First-principles data

## Cd₅B₃O₉F in Cm, p-type transport
r2SCAN + SOC results
remark: The holes are so heavy that they may hop rather than move in bands, which the calculation assumes
highest power factor over relaxation time (300 K): 8.5 ×10¹⁰ W/(m K² s)
highest power factor over relaxation time (600 K): 9.2 ×10¹⁰ W/(m K² s)
highest power factor over relaxation time (900 K): 9.9 ×10¹⁰ W/(m K² s)

## C₆H₁₂Cl₂GeSe₂ in Cmc2₁, p-type transport
r2SCAN + SOC results
highest power factor over relaxation time (300 K): 43 ×10¹⁰ W/(m K² s)
highest power factor over relaxation time (600 K): 66 ×10¹⁰ W/(m K² s)
highest power factor over relaxation time (900 K): 79 ×10¹⁰ W/(m K² s)

## holmium phosphate in I4₁/amd, conduction electrons
r2SCAN + SOC results
highest power factor over relaxation time (300 K): 22 ×10¹⁰ W/(m K² s)
highest power factor over relaxation time (600 K): 48 ×10¹⁰ W/(m K² s)
highest power factor over relaxation time (900 K): 67 ×10¹⁰ W/(m K² s)

## In₃ScY₂Se₆ in C2/m, p-type transport
HSE06 + SOC results
highest power factor over relaxation time (300 K): 2.3 ×10¹⁰ W/(m K² s)
highest power factor over relaxation time (600 K): 6.2 ×10¹⁰ W/(m K² s)
highest power factor over relaxation time (900 K): 11 ×10¹⁰ W/(m K² s)

## K2CuNbSe4 in Fddd, holes
r2SCAN + SOC results
highest power factor over relaxation time (300 K): 12 ×10¹⁰ W/(m K² s)
highest power factor over relaxation time (600 K): 26 ×10¹⁰ W/(m K² s)
highest power factor over relaxation time (900 K): 34 ×10¹⁰ W/(m K² s)

## Ag2ZnGeS4 in Pmn21, electrons
HSE06 + SOC results
highest power factor over relaxation time (300 K): 1.8 ×10¹⁰ W/(m K² s)
highest power factor over relaxation time (600 K): 4.9 ×10¹⁰ W/(m K² s)
highest power factor over relaxation time (900 K): 8.8 ×10¹⁰ W/(m K² s)

## CuAlZrS4 in Imma, electrons
r2SCAN + SOC results
remark: The undoped crystal's own electrons and holes change the coefficient by 10 μV/K or more up to 10¹⁸ per cm³ at 300 K, up to 10¹⁹ at 600 K and up to 10¹⁹ at 900 K, and the second set's often at heavier doping and lower temperature too. Those values hang on the gap, and on giving electrons and holes the same relaxation time. r2SCAN usually makes a gap too narrow. HSE06 gives these bands a gap of 0.86 eV
highest power factor over relaxation time (300 K): 3.2 ×10¹⁰ W/(m K² s)
highest power factor over relaxation time (600 K): 10 ×10¹⁰ W/(m K² s)
highest power factor over relaxation time (900 K): 20 ×10¹⁰ W/(m K² s)

## InGaAsP in R3m, electrons
HSE06 + SOC results
highest power factor over relaxation time (with a coefficient of at least 100 microvolt per K, 300 K): 1.1 ×10¹⁰ W/(m K² s)
highest power factor over relaxation time (with a coefficient of at least 100 microvolt per K, 600 K): 3.3 ×10¹⁰ W/(m K² s)
highest power factor over relaxation time (with a coefficient of at least 100 microvolt per K, 900 K): 11 ×10¹⁰ W/(m K² s)

## LuBi2O4Cl in P4/mmm, electrons
HSE06 + SOC results
highest power factor over relaxation time (300 K): 2.4 ×10¹⁰ W/(m K² s)
highest power factor over relaxation time (600 K): 6.5 ×10¹⁰ W/(m K² s)
highest power factor over relaxation time (900 K): 12 ×10¹⁰ W/(m K² s)

## RhPSe in P2₁3, conduction electrons
HSE06 + SOC results
highest power factor over relaxation time (300 K): 33 ×10¹⁰ W/(m K² s)
highest power factor over relaxation time (600 K): 77 ×10¹⁰ W/(m K² s)
highest power factor over relaxation time (900 K): 110 ×10¹⁰ W/(m K² s)

## KYW2O8 in C2/c, holes
r2SCAN + SOC results
remark: The holes are so heavy that they may hop rather than move in bands, which the calculation assumes
highest power factor over relaxation time (300 K): 11 ×10¹⁰ W/(m K² s)
highest power factor over relaxation time (600 K): 14 ×10¹⁰ W/(m K² s)
highest power factor over relaxation time (900 K): 14 ×10¹⁰ W/(m K² s)

## CdZnSi2As4 in I-4, holes
r2SCAN + SOC results
highest power factor over relaxation time (300 K): 11 ×10¹⁰ W/(m K² s)
highest power factor over relaxation time (600 K): 38 ×10¹⁰ W/(m K² s)
highest power factor over relaxation time (900 K): 66 ×10¹⁰ W/(m K² s)

## TaBa₂O₃N in Cmcm, conduction electrons
r2SCAN + SOC results
highest power factor over relaxation time (300 K): 8.8 ×10¹⁰ W/(m K² s)
highest power factor over relaxation time (600 K): 17 ×10¹⁰ W/(m K² s)
highest power factor over relaxation time (900 K): 24 ×10¹⁰ W/(m K² s)

## lithium tellurite in C2/c, conduction electrons
HSE06 + SOC results
highest power factor over relaxation time (300 K): 8.4 ×10¹⁰ W/(m K² s)
highest power factor over relaxation time (600 K): 14 ×10¹⁰ W/(m K² s)
highest power factor over relaxation time (900 K): 17 ×10¹⁰ W/(m K² s)

## K2Ag4S3 in C2/m, holes
r2SCAN + SOC results
remark: The undoped crystal's own electrons and holes change the coefficient by 10 μV/K or more up to 10¹⁹ per cm³ at 600 K and up to 10¹⁹ at 900 K, and the second set's often at heavier doping and lower temperature too. Those values hang on the gap, and on giving electrons and holes the same relaxation time. r2SCAN usually makes a gap too narrow. HSE06 gives these bands a gap of 0.88 eV
highest power factor over relaxation time (300 K): 7.4 ×10¹⁰ W/(m K² s)
highest power factor over relaxation time (600 K): 15 ×10¹⁰ W/(m K² s)
highest power factor over relaxation time (900 K): 22 ×10¹⁰ W/(m K² s)

## HgAg₂SiTe₄ in I-42m, conduction electrons
HSE06 + SOC results
highest power factor over relaxation time (300 K): 3.9 ×10¹⁰ W/(m K² s)
highest power factor over relaxation time (600 K): 13 ×10¹⁰ W/(m K² s)
highest power factor over relaxation time (900 K): 25 ×10¹⁰ W/(m K² s)

## BaZrV2O8 in P-3m1, holes
HSE06 + SOC results
highest power factor over relaxation time (300 K): 7.9 ×10¹⁰ W/(m K² s)
highest power factor over relaxation time (600 K): 23 ×10¹⁰ W/(m K² s)
highest power factor over relaxation time (900 K): 34 ×10¹⁰ W/(m K² s)

## BiY₃O₇ in Cmcm, conduction electrons
HSE06 + SOC results
highest power factor over relaxation time (300 K): 3.2 ×10¹⁰ W/(m K² s)
highest power factor over relaxation time (600 K): 8.4 ×10¹⁰ W/(m K² s)
highest power factor over relaxation time (900 K): 14 ×10¹⁰ W/(m K² s)

## TaSr₂N₃ in Cmc2₁, conduction electrons
r2SCAN + SOC results
highest power factor over relaxation time (300 K): 6.1 ×10¹⁰ W/(m K² s)
highest power factor over relaxation time (600 K): 18 ×10¹⁰ W/(m K² s)
highest power factor over relaxation time (900 K): 32 ×10¹⁰ W/(m K² s)

## paracostibite (cobalt antimony sulfide), conduction electrons
r2SCAN + SOC results
remark: The undoped crystal's own electrons and holes change the coefficient by 10 μV/K or more up to 10¹⁸ per cm³ at 600 K and up to 10²⁰ at 900 K, and the second set's often at heavier doping and lower temperature too. Those values hang on the gap, and on giving electrons and holes the same relaxation time. r2SCAN usually makes a gap too narrow. HSE06 gives these bands a gap of 1.32 eV
highest power factor over relaxation time (with a coefficient of at least 100 microvolt per K, 300 K): 14 ×10¹⁰ W/(m K² s)

## Sr3CaSe4 in Cmmm, electrons
r2SCAN + SOC results
highest power factor over relaxation time (300 K): 10 ×10¹⁰ W/(m K² s)
highest power factor over relaxation time (600 K): 29 ×10¹⁰ W/(m K² s)
highest power factor over relaxation time (900 K): 52 ×10¹⁰ W/(m K² s)

## lanthanum silver oxysulfide in P4/nmm, p-type transport
HSE06 + SOC results
highest power factor over relaxation time (300 K): 9.5 ×10¹⁰ W/(m K² s)
highest power factor over relaxation time (600 K): 23 ×10¹⁰ W/(m K² s)
highest power factor over relaxation time (900 K): 35 ×10¹⁰ W/(m K² s)

## ZnC2O4N4H6 in Pc, holes
HSE06 + SOC results
highest power factor over relaxation time (300 K): 19 ×10¹⁰ W/(m K² s)
highest power factor over relaxation time (600 K): 30 ×10¹⁰ W/(m K² s)
highest power factor over relaxation time (900 K): 31 ×10¹⁰ W/(m K² s)

## HgTl₂SiSe₄ in I-42m, p-type transport
r2SCAN + SOC results
remark: The undoped crystal's own electrons and holes change the coefficient by 10 μV/K or more up to 10¹⁸ per cm³ at 900 K, and the second set's often at heavier doping and lower temperature too. Those values hang on the gap, and on giving electrons and holes the same relaxation time. r2SCAN usually makes a gap too narrow. HSE06 gives these bands a gap of 1.10 eV
highest power factor over relaxation time (300 K): 5.5 ×10¹⁰ W/(m K² s)
highest power factor over relaxation time (600 K): 12 ×10¹⁰ W/(m K² s)
highest power factor over relaxation time (900 K): 20 ×10¹⁰ W/(m K² s)

## CaGa2As2 in P63/mmc, electrons
r2SCAN + SOC results
remark: The undoped crystal's own electrons and holes change the coefficient by 10 μV/K or more up to 10¹⁹ per cm³ at 600 K and up to 10¹⁹ at 900 K, and the second set's often at heavier doping and lower temperature too. Those values hang on the gap, and on giving electrons and holes the same relaxation time. r2SCAN usually makes a gap too narrow. HSE06 gives these bands a gap of 0.47 eV
highest power factor over relaxation time (with a coefficient of at least 100 microvolt per K, 300 K): 6.1 ×10¹⁰ W/(m K² s)
highest power factor over relaxation time (with a coefficient of at least 100 microvolt per K, 600 K): 53 ×10¹⁰ W/(m K² s)

## CuMgYP₂ in P3m1, p-type transport
HSE06 + SOC results
highest power factor over relaxation time (300 K): 6.2 ×10¹⁰ W/(m K² s)
highest power factor over relaxation time (600 K): 16 ×10¹⁰ W/(m K² s)
highest power factor over relaxation time (900 K): 33 ×10¹⁰ W/(m K² s)

## NaCl-type sodium iodide, p-type transport
HSE06 + SOC results
highest power factor over relaxation time (300 K): 10 ×10¹⁰ W/(m K² s)
highest power factor over relaxation time (600 K): 30 ×10¹⁰ W/(m K² s)
highest power factor over relaxation time (900 K): 51 ×10¹⁰ W/(m K² s)

## GaSe2 in P-1, electrons
r2SCAN + SOC results
remark: The undoped crystal's own electrons and holes change the coefficient by 10 μV/K or more up to 10¹⁸ per cm³ at 900 K, and the second set's often at heavier doping and lower temperature too. Those values hang on the gap, and on giving electrons and holes the same relaxation time. r2SCAN usually makes a gap too narrow. HSE06 gives these bands a gap of 1.34 eV
highest power factor over relaxation time (300 K): 5.8 ×10¹⁰ W/(m K² s)
highest power factor over relaxation time (600 K): 18 ×10¹⁰ W/(m K² s)
highest power factor over relaxation time (900 K): 42 ×10¹⁰ W/(m K² s)

## ZnMgTe₂ in Pmn2₁, conduction electrons
HSE06 + SOC results
highest power factor over relaxation time (with a coefficient of at least 100 microvolt per K, 300 K): 1.6 ×10¹⁰ W/(m K² s)

## Bi₂Sb₂S₃ in R-3m, conduction electrons
r2SCAN + SOC results
remark: The undoped crystal's own electrons and holes change the coefficient by 10 μV/K or more up to 10¹⁸ per cm³ at 300 K, up to 10¹⁹ at 600 K and up to 10²⁰ at 900 K, and the second set's often at heavier doping and lower temperature too. Those values hang on the gap, and on giving electrons and holes the same relaxation time. r2SCAN usually makes a gap too narrow. HSE06 gives these bands a gap of 0.20 eV
highest power factor over relaxation time (300 K): 19 ×10¹⁰ W/(m K² s)
highest power factor over relaxation time (600 K): 44 ×10¹⁰ W/(m K² s)
highest power factor over relaxation time (900 K): 57 ×10¹⁰ W/(m K² s)

## YCN₂F in P2₁/m, p-type transport
HSE06 + SOC results
highest power factor over relaxation time (300 K): 9.2 ×10¹⁰ W/(m K² s)
highest power factor over relaxation time (600 K): 30 ×10¹⁰ W/(m K² s)
highest power factor over relaxation time (900 K): 49 ×10¹⁰ W/(m K² s)

## Au₂SbS₂ in C2/m, p-type transport
HSE06 + SOC results
highest power factor over relaxation time (300 K): 13 ×10¹⁰ W/(m K² s)
highest power factor over relaxation time (600 K): 31 ×10¹⁰ W/(m K² s)
highest power factor over relaxation time (900 K): 41 ×10¹⁰ W/(m K² s)